{"formula": "β-oxygen", "xc": "HSE06+D3", "magnetization M [μ_B/atom]": 1.00}